{"formula": "Pd8AgZn2", "sg": "#71", "xc": "PET-OMat-S (machine-learned potential)", "energy of formation [eV per atom]": -0.20}